Computed values

Crystal  Case  Functional  Remark  Initial-state Zn 1s core-level binding energy shift relative to the Zn average in the defect-free film [eV]  Zn 1s binding energy shift in the initial-state approximation, relative to the same atom without the defect [eV]
InGaZnO4 (amorphous)  Zn atom (bonded to 4 O; 2.83 Å from the defect) at an O vacancy (charge +2; the missing O was bonded to 2 In and 1 Zn; nearest metals In at 2.0 Å, In at 2.1 Å, Zn at 2.8 Å, Zn at 3.5 Å and Ga at 3.6 Å)  r²SCAN  not checked against measurements; a learned potential made the glass; includes a lasting rearrangement of the glass; without the cell's charged background, about 0.2 eV higher per unit of positive charge; with the core hole its sign may differ  -0.10  0.24
amorphous In-Ga-Zn oxide (In:Ga:Zn = 1:3:6)  Zn atom (bonded to 4 O; 2.63 Å from the defect) at interstitial H (charge -1; as H on metal; nearest metals Ga at 1.6 Å, Ga at 2.3 Å, Zn at 2.6 Å, Zn at 3.1 Å and Zn at 3.3 Å)  r²SCAN  not checked against measurements; a learned potential made the glass; usually not the lowest form at this charge; without the cell's charged background, about 0.2 eV higher per unit of positive charge; with the core hole its sign may differ  0.15  0.01
amorphous In-Zn oxide (In:Zn = 1:3)  Zn atom (bonded to 4 O; 3.60 Å from the defect) at an O vacancy holding one H (charge +1; as H on metal; the missing O was bonded to 2 In and 1 Zn; nearest metals Zn at 1.8 Å, In at 2.1 Å, Zn at 2.7 Å, In at 2.7 Å and Zn at 2.9 Å)  r²SCAN  not checked against measurements; a learned potential made the glass; includes a lasting rearrangement of the glass; without the cell's charged background, about 0.2 eV higher per unit of positive charge; with the core hole its sign may differ  -0.07  0.09
a-In–Ga–Zn–O with cation ratio In:Ga:Zn = 3:1:2  Zn atom (bonded to 4 O; 3.70 Å from the defect) at interstitial H (charge -1; as H on metal; nearest metals Zn at 1.8 Å, In at 1.9 Å, In at 2.8 Å, Zn at 3.1 Å and Ga at 3.3 Å)  r²SCAN  not checked against measurements; a learned potential made the glass; usually not the lowest form at this charge; without the cell's charged background, about 0.2 eV higher per unit of positive charge; with the core hole its sign may differ  0.06  -0.17
amorphous In-Ga-Zn oxide (In:Ga:Zn = 1:1:4)  Zn atom (bonded to 4 O; 2.69 Å from the defect) at interstitial H (charge +1; as a hydroxyl; nearest metals Zn at 2.4 Å, Zn at 2.4 Å, Zn at 2.5 Å, Zn at 2.7 Å and Zn at 2.8 Å)  r²SCAN  not checked against measurements; a learned potential made the glass; without the cell's charged background, about 0.2 eV higher per unit of positive charge; with the core hole its sign may differ  0.04  0.21
a-In–Ga–Zn–O with cation ratio In:Ga:Zn = 2:1:3  Zn atom (bonded to 4 O; 2.32 Å from the defect) at an O vacancy holding one H (charge -1; as H on metal; the missing O was bonded to 2 In and 2 Zn; nearest metals Zn at 1.9 Å, In at 1.9 Å, Zn at 2.3 Å, In at 2.6 Å and Zn at 3.7 Å)  r²SCAN  not checked against measurements; a learned potential made the glass; it may ionize in a larger cell; metals trap two of the electrons, and in HSE06 such forms are almost never as stable as charge +1; without the cell's charged background, about 0.2 eV higher per unit of positive charge; with the core hole its sign may differ  0.17  0.23
amorphous In-Ga-Zn oxide (In:Ga:Zn = 1:2:1)  Zn atom (bonded to 5 O; 3.62 Å from the defect) at an O vacancy holding one H (charge -1; as H on metal; the missing O was bonded to 1 In, 2 Ga and 1 Zn; nearest metals Ga at 1.8 Å, In at 2.0 Å, In at 2.2 Å, Zn at 2.5 Å and In at 3.2 Å)  r²SCAN  not checked against measurements; a learned potential made the glass; the structure isn't a minimum in HSE06; metals trap two of the electrons, and in HSE06 such forms are almost never as stable as charge +1; without the cell's charged background, about 0.2 eV higher per unit of positive charge; with the core hole its sign may differ  -0.71  -0.36
amorphous In-Ga-Zn oxide (In:Ga:Zn = 3:1:1)  Zn atom (bonded to 5 O; 3.92 Å from the defect) at an O vacancy holding two H (charge 0; as two H on metals; the missing O was bonded to 3 In; nearest metals In at 2.0 Å, In at 2.2 Å, In at 2.5 Å, Zn at 2.6 Å and In at 3.6 Å)  r²SCAN  not checked against measurements; a learned potential made the glass; with the core hole its sign may differ  0.15  0.01